trigonal CsPd9Ag6S2 (P-3, trigonal); r²SCAN; shear modulus 24 GPa; Young's modulus 63 GPa
orthorhombic ScTi2N2 (Immm, orthorhombic); r²SCAN; shear modulus 133 GPa; Young's modulus 321 GPa
trigonal Nb3C2S2 (P-3m1, trigonal); r²SCAN; shear modulus 46 GPa; Young's modulus 113 GPa
rhombohedral CdZnSeS (R3m, rhombohedral); r²SCAN; shear modulus 22 GPa; Young's modulus 59 GPa
LiTi2N3 (Immm); PBEsol; shear modulus 159 GPa; Young's modulus 385 GPa
triclinic PbS (P-1, triclinic); r2SCAN+rVV10; shear modulus 14 GPa; Young's modulus 37 GPa [experiment: PbS (Fm-3m): shear modulus 34.3 GPa (isotropic-solid value); PbS (rock salt, Fm-3m): Young's modulus 70.2 GPa (ultrasonic sound velocity)]
rhombohedral NiTiO3 (R3c, rhombohedral); r2SCAN+U; shear modulus 85 GPa; Young's modulus 223 GPa
rhombohedral HgPd2Te6 (R-3, rhombohedral); r2SCAN+rVV10; shear modulus 24 GPa; Young's modulus 63 GPa